First-principles data

Task: estimate the rev-vdW-DF2 result for Al(CH3)3F adsorbed on Ru(0001) (remark: a bond is so stretched that an adsorbate may be little more than its pieces; a pose with a barely broken bond is lower; some starts fell apart, so it may be short-lived).
Answer: net Bader charge on the adsorbate -0.05 e, work function change on adsorption (one adsorbate per 1.02 nm²) -0.56 eV and highest harmonic wavenumber of the adsorbate 3011 cm-1

Task: estimate the r²SCAN ΔSCF on r²SCAN+rVV10 geometries result for a Cl atom (bonded to Ti) of intact adsorbed TiCl4 on pristine Ir(111) (surface concentration Γ = 0.98 nm⁻²) (remark: its lab check passed, but had no case like this).
Answer: core-level Cl 2p3/2 binding energy (from the Fermi level, calibrated to one measured line) 197.75 eV

Q: What does r²SCAN+rVV10 give for the band of the Si-O stretch of O bonded to three Mg and Si (one mode per cell) at the reacting site after the step O-H* + SiMe3(NMe2) → O-SiMe3* + HNMe2 on hydroxylated MgO(111), with 13.1 bridging OH per nm² (0.9 nm² cell) (remark: not checked against measurements; the product may have lower forms)?
A: The infrared intensity (per cell, field normal to the surface) is 140 km/mol.

Task: estimate the HSE06 ΔSCF on r²SCAN+rVV10 geometries result for a Hf atom (in C8H25HfN4; bonded to 4 N, and to 2 O of the surface) of reacted Hf(NMe2)4 (turned into C8H25HfN4 (with H from the slab, on Hf and O)) on non-crystalline HfO2 carrying 6.7 OH per nm² of surface (surface concentration Γ = 0.84 nm⁻²) (remark: its lab check passed, but had no case like this; one small patch, and a learned potential made the glass; other products may be lower; less sure for a transition metal in a compound).
Answer: core-level Hf 4f7/2 binding-energy shift (relative to the substrate's own line) 0.10 eV

Q: What does r²SCAN give for an In atom (with a share of the trapped electrons; neighbours O at 2.10, 2.18, 2.21 and 2.22 Å; nearest metal Ga at 2.91 Å; 4.66 Å from the defect) at interstitial H (charge -1; as a hydroxyl; nearest metals Ga at 2.4 Å, Zn at 2.5 Å, Ga at 2.8 Å, Ga at 2.9 Å and In at 3.0 Å) in amorphous In-Ga-Zn oxide (In:Ga:Zn = 4:2:3) (remark: not checked against measurements; a learned potential made the glass; it may ionize in a larger cell; metals trap two of the electrons, and in HSE06 such forms are almost never as stable as charge +1; includes a lasting rearrangement of the glass; without the cell's charged background, about 0.2 eV higher per unit of positive charge; with the core hole its sign may differ)?
A: The initial-state In 1s binding-energy shift (relative to its element's mean in the defect-free film) is -0.05 eV and the initial-state In 1s binding-energy shift (relative to the same atom without the defect) is 0.10 eV.

Q: What does ωB97M-V//ωB97X-D3(BJ) give for the gas-phase dissociation MoO2(NMe2)2⁻ → MoO2(NMe2) + NMe2⁻ (remark: not checked against measurements)?
A: The dissociation energy at 0 K is 3.90 eV.

Q: What does PBEsol on HSE06 geometries give for an O vacancy with added 2 H (charge +4; 0.3 Å into the amorphous In3GaZn2O8 from the interface; nearest its centre are O at 2.0 Å, In at 2.2 Å and O at 2.3 Å) in a stack of amorphous Al2O3 on amorphous In3GaZn2O8 (remark: atoms' shifts narrowly missed their lab check; one small model of the interface; includes a wider rearrangement of the stack; the passivant doesn't stay bonded at the defect; a lower structure may be missing)?
A: The initial-state Al 2p binding-energy shift caused by the defect (one atom 5.4 Å from the defect's centre) is 0.44 eV.

Q: What does scalar-relativistic ωB97M-V give for an isolated pair of neutral Xe and Pt atoms (lowest electronic state found, spin-unrestricted) (remark: unlike r2SCAN's)?
A: The net number of unpaired spins (0.7 Å apart) is 2.

Q: What does r²SCAN + T-matrix and Boltzmann transport give for the point defect La_B in c-BN (defect conc. 1E20/cm³, charge 0) (remark: this method missed its lab check)?
A: The lattice thermal conductivity at 200 K is 295 W/(m K), the lattice thermal conductivity at 400 K is 233 W/(m K) and the lattice thermal conductivity at 600 K is 209 W/(m K).

Task: estimate the PBEsol on HSE06 geometries result for the point defect N_Ga in GaN (charge -1, spin 1/2, about Cs symmetry, nucleus: N with 1 N at 1.46 Å and 3 Ga at 1.98 to 2.14 Å, 1.46 Å from the atom with the most spin, mean of 2 alike).
Answer: isotropic ¹⁴N hyperfine coupling a -2.75 MHz, axial ¹⁴N hyperfine coupling b (A∥ = a + 2b) 3.23 MHz, quadrupole coupling eQVzz/h of ¹⁴N 3.28 MHz and net spin on the atom (in its Voronoi cell) 0.063 electrons

Q: What does GGA-PBEsol give for the Σ29 (520)[001] symmetric tilt grain boundary in CsCl-type IrAl (remark: not checked against measurements)?
A: The grain boundary energy is 1.468 J/m².

Q: What does r²SCAN-D4//ωB97X-D3(BJ) give for Au–H bond cleavage on electron attachment to gas-phase AuH giving H⁻ and neutral Au (remark: not checked against measurements)?
A: The thermochemical threshold energy at 0 K is 2.55 eV.

Q: What does GGA-PBEsol give for anatase TiO2 with 1 Be for Ti and 2 F for O in 16 formula units (lowest arrangement found, stress-free, space group P1, the ideal anatase cell's axes a ≤ b) (remark: not checked against measurements; the cell is polar, so this may be a frozen ferroelectric's response; includes local shifts around the defects)?
A: The ionic polarization from formal charges is 4.5 μC/cm².

Q: What does r²SCAN give for a Ga atom (bonded to 4 O; 3.84 Å from the defect) at an O vacancy holding two H (charge +2; as one H on metal and a hydroxyl; the missing O was bonded to 3 In and 1 Zn; nearest metals In at 1.8 Å, Zn at 2.0 Å, In at 2.4 Å, In at 2.6 Å and Ga at 3.5 Å) in amorphous InGaZnO4 (remark: such values missed their lab check; a learned potential made the glass; includes a lasting rearrangement of the glass; the sign means little, as η is near 1)?
A: The quadrupole coupling C_Q of ⁷¹Ga is 22.5 MHz and the field-gradient asymmetry η is 0.99.

Task: estimate the PBE0-D3(BJ)//ωB97X-D3(BJ) result for gaseous SnH2 (name: tin dihydride) (remark: not checked against measurements).
Answer: vertical ionization energy 8.90 eV, adiabatic ionization energy (the cation is in loosely held pieces) 7.75 eV, vertical electron affinity 1.19 eV, adiabatic electron affinity 1.23 eV and anion vertical detachment energy 1.21 eV

Q: What does r²SCAN+rVV10 give for w-GaN:In with In at 4.17% of cation sites (σ = 0, Ga46In2N48 SQS (one configuration), lowest path found for P reversal of 48 f.u., no constraint on the path) (remark: not checked against measurements)?
A: The switching barrier is 119.2 meV per formula unit.

Task: estimate the ωB97M-V//ωB97X-D3(BJ) result for the gas-phase dissociative ionization e⁻ + SnF2Cl2 → SnF2Cl + Cl⁺ + 2 e⁻ (remark: not checked against measurements).
Answer: thermochemical threshold energy at 0 K 16.55 eV

Q: What does r²SCAN+rVV10 give for w-AlN:Gd with Gd at 16.7% of cation sites ((0001) growth plane, +1% biaxial strain, one quasi-random Al40Gd8N48 simulation cell, free of domain walls) (remark: this method missed its lab check)?
A: The piezoelectric constant d33,f of a clamped film (along its normal) is 6.21 pm/V.

Q: What does ωB97X-D3(BJ) give for the transition state of the gas-phase reaction C6H5NH2 + SiF(OSiH3)3 → HF + Si(OSiH3)3(NHC6H5) (singlet path; second reactant: a molecular model of a fluoride; surface modeled: silica)?
A: The magnitude of the imaginary frequency is 172 cm-1 and the total Hirshfeld charge on the first reactant's atoms is 0.39 e.

Q: What does LDA give for vacancy-compensated In-doped HfO2 (monoclinic, P21/c) with 18.8% In on cation sites and 4.69% vacancies on O sites (no applied stress, one SQS realization with cell contents Hf26In6O61) (remark: not checked against measurements)?
A: The shortest edge of the pseudocubic cell is 5.101 Å, the middle edge of the pseudocubic cell is 5.123 Å and the longest edge of the pseudocubic cell is 5.249 Å.

Q: What does transition-state theory on optB88-vdW//r²SCAN+rVV10 give for the reaction [C2H5O]* + HfCl4 → Cl* + [C2H5O]HfCl3 at a full inhibitor layer of ethanol (bound by EtOH → C2H5O* + ½ H2; 6.7 per nm²) on bare W(110) surface (1.48 nm² supercell, gas pressure 10 Pa) (remark: not checked against measurements; a higher saddle may lie on the way; a lower path may exist; an unconfirmed saddle; the separated products may be too high; with estimated vibrations)?
A: The log10 of the net rate per site in s⁻¹, ignoring competing reactions (150 °C) is -17.6, the log10 of the net rate per site in s⁻¹, ignoring competing reactions (250 °C) is -14.4 and the log10 of the net rate per site in s⁻¹, ignoring competing reactions (350 °C) is -12.2.

Q: What does r²SCAN-D4//PBE0-D3(BJ) give for the gas-phase reaction [NbCl5]2 → 2 NbCl5 (remark: not checked against measurements)?
A: The dissociation enthalpy at 298 K is 43.2 kJ/mol.

Task: estimate the r²SCAN+rVV10//rev-vdW-DF2 result for *Al(C2H5)(CH3) → *Al(CH3) + *C2H5 on the Al-terminated (110) facet of Al3Ta (remark: the same calculation in rev-vdW-DF2 missed its lab check; the top lies below the separated reactants or products).
Answer: activation barrier from the adsorbed reactant 0.07 eV

Task: estimate the HSE06 ΔSCF on r²SCAN+rVV10 geometries result for a Cl atom (in Cl4H2NSi2; bonded to Si; Cl-Si 2.09 Å) of the adsorbed product of the step N-Si(SiCl3)Cl2* + NH3 → N-Si(SiCl3)Cl(NH2)* + HCl (earlier: Si2Cl6 binds at N-H and loses Cl as HCl; SiCl3 = trichlorosilyl) on NH2- and NH-covered beta-phase Si3N4(0001) (6.0 and 6.0 per nm², respectively) (surface concentration Γ = 0.67 nm⁻²) (remark: not checked against measurements; the product may have lower forms).
Answer: core-level Cl 2p3/2 binding-energy shift (relative to Cl bonded to Si in gaseous Si2Cl6) -2.70 eV

Q: What does HSE06 (partly with r²SCAN force constants) + T-matrix and Boltzmann transport give for Si on Be's site in wurtzite BeO (P63mc) (neutral, 1e20 defects/cm³, averaged over directions) (remark: the same calculation in r2SCAN missed its lab check)?
A: The lattice thermal conductivity at 300 K (free paths limited by boundaries to 20 nm) is 40.8 W/(m K), the lattice thermal conductivity at 300 K (free paths limited by boundaries to 100 nm) is 77.9 W/(m K) and the lattice thermal conductivity at 300 K (free paths limited by boundaries to 1000 nm) is 109 W/(m K).

Task: estimate the rev-vdW-DF2 result for the band of the symmetric Mo-O stretch of O bonded to Mo (one mode per cell) at the reacting site after the step O-H* + MoO2Cl2 → O-MoO2Cl* + HCl on Si(100)-(2×1):H,OH (one of each per dimer, OH at the same end of every dimer in a row) (cell area 1.2 nm²) (remark: the product may have lower forms).
Answer: mean length of the stretching bonds 1.701 Å

Q: What does optB88-vdW//rev-vdW-DF2 give for CH3OH* on Al/Ni-terminated NiAl(110) (remark: the same calculation in rev-vdW-DF2 missed its lab check on binding energies)?
A: The harmonic free energy of adsorption at 10 Pa (200 °C) is 0.41 eV, the harmonic free energy of adsorption at 10 Pa (300 °C) is 0.64 eV and the harmonic free energy of adsorption at 10 Pa (400 °C) is 0.87 eV.

Q: What does DD-PBE0 on HSE06 geometries give for the point defect Ti_Sn in cassiterite (SnO2) (charge +1, spin 1/2, about C2v symmetry, nucleus: Sn with 6 O at 2.06 to 2.09 Å, 4.2 Å from the atom with the most spin, mean of 4 alike)?
A: The net spin on the atom (in its Voronoi cell) is 0.000 electrons.

Q: What does r²SCAN + T-matrix and Boltzmann transport give for the point defect Ca_In in InAs ([defect] = 1×10²⁰ cm⁻³, q = -1, ignoring scattering from mobile carriers) (remark: this method missed its lab check on dopants that give free carriers; the defect's scattering is probably a little low; the host's gap nearly or wholly closes in this functional)?
A: The reduction of the lattice thermal conductivity at 300 K is 53 % and the added thermal resistivity at 300 K is 46 m K/kW.

Task: estimate the r²SCAN+rVV10 on rescaled rev-vdW-DF2 geometries result for substitutional Mo at the Al site 2.2 Å below the Al/Rh-terminated RhAl(110) surface (remark: the same calculation in rev-vdW-DF2 missed its lab check on pure metals).
Answer: substitution energy (Mo taken from solid Mo, Al returned to solid Al) 3.06 eV and segregation energy (from the like site 4.3 Å deep, negative if this site is favored) -0.68 eV

Task: estimate the r²SCAN-D4/SMD//B3LYP-D4 result for Ge-Si bond oxidation in an aqueous medium with HO2⁻ as the oxidant (SiGe represented by a GeH2(SiH3)-SiH3 cluster) (with 3 extra water molecules treated explicitly, 1 mol L⁻¹ etchant, oxidation via a multistep mechanism) (remark: this method missed its lab check; ωB97M-V's barriers for Ge and SiGe are far above those from measured etch rates).
Answer: Gibbs energy barrier at 25 °C (largest rise from the reactants or any minimum reached first) 34.1 kJ/mol and log10 of the Eyring rate per bond in s⁻¹ (25 °C, 1 mol/L of etchant) 6.8

Task: estimate the HSE06 (relaxed in HSE06) + transition-state theory with r²SCAN prefactors result for H interstitial in amorphous In-Ga-Zn-O (In:Ga:Zn = 2:1:3) (162-atom cell, configuration 2) (remark: a learned potential made the glass; the activation energy is too high, to judge by measurements).
Answer: log10 of the defect's diffusivity in cm²/s (charge +1, at 100 °C) -16.5, log10 of the defect's diffusivity in cm²/s (charge +1, at 200 °C) -13.2, log10 of the defect's diffusivity in cm²/s (charge +1, at 300 °C) -11.1 and log10 of the defect's diffusivity in cm²/s (charge +1, at 400 °C) -9.7